Calculated properties

Calculations on Pt2Ru2GeSi3 [Pm, No. 6] (-3% (001) biaxial strain) with r²SCAN yield an energy relative to the unstrained cell of 29.09 meV/atom and a mean in-plane stress, positive in tension of -11.06 GPa. Calculations on MnFe5Ni6 [P4/mmm] (-3% biaxial strain in the (001) plane) with MACE-MPA-0 (machine-learned potential) yield an energy relative to the unstrained cell of 16.79 meV/atom and a mean in-plane stress, positive in tension of -8.329 GPa. Calculations on SnOS [P213] (+1% uniaxial strain along [110]) with PET-OMat-S (machine-learned potential) yield an energy relative to the unstrained cell of 0.218 meV/atom and a uniaxial stress, positive in tension of 0.459 GPa. Calculations on cubic InN (-4.5% biaxial strain in (001), no Poisson relaxation) with GFN1-xTB (tight binding) yield an energy relative to the unstrained cell of 42.01 meV/atom and a mean in-plane stress, positive in tension of -9.529 GPa. Calculations on TiSiO4 [P2, No. 3] (+3.6% biaxial strain in (001), no Poisson relaxation) with MACE-MPA-0 (machine-learned potential) yield an energy relative to the unstrained cell of 7.292 meV/atom and a mean in-plane stress, positive in tension of 2.633 GPa. With Stillinger-Weber (force field), we obtain for wurtzite ZnSe (+2.4% (10-10) biaxial strain) an energy relative to the unstrained cell of 8.850 meV/atom and a mean in-plane stress, positive in tension of 2.644 GPa. With GGA-PBEsol, we obtain for ordered Ge0.5Si0.5O2 [Cmmm, No. 65] (+2% (001) biaxial strain) an energy relative to the unstrained cell of 8.725 meV/atom and a mean in-plane stress, positive in tension of 7.959 GPa. With PET-OMat-S (machine-learned potential), we obtain for PtNi3GeSi3 [Pm] (+1.2% biaxial strain in the (010) plane) an energy relative to the unstrained cell of 1.163 meV/atom and a mean in-plane stress, positive in tension of 1.247 GPa. Calculations on ordered GaSe0.625S0.375 [P3m1, No. 156] (-1% (0001) biaxial strain) with r2SCAN+D3(BJ) yield an energy relative to the unstrained cell of 1.995 meV/atom and a mean in-plane stress, positive in tension of -1.391 GPa. Calculations on Zr2VRu3Si3 [Amm2, No. 38] (+2% biaxial strain in (001), no Poisson relaxation) with SevenNet-0 (machine-learned potential) yield an energy relative to the unstrained cell of 13.58 meV/atom and a mean in-plane stress, positive in tension of 6.797 GPa. Calculations on TiBi2AlO6 [R3, No. 146] (+2.25% [11-20]/[0001] shear strain) with PET-OMat-S (machine-learned potential) yield an energy relative to the unstrained cell of 0.866 meV/atom and a shear stress of 1.007 GPa. With PET-OMat-S (machine-learned potential), we obtain for Ir2Pt2GeSi3 [Pm, No. 6] (+2% (001) biaxial strain) an energy relative to the unstrained cell of 10.36 meV/atom and a mean in-plane stress, positive in tension of 5.305 GPa.